DFT results

Compound	Space group	Case	Theory	Directionally averaged hole effective mass (harmonic mean) [mₑ]	Elastic strain energy [meV per atom]	Uniaxial stress (tension positive) [GPa]
Ga6AlInAs7Sb	Cm	-1.5% uniaxial strain along [001], other dimensions held	r2SCAN	0.159	2.376	-1.995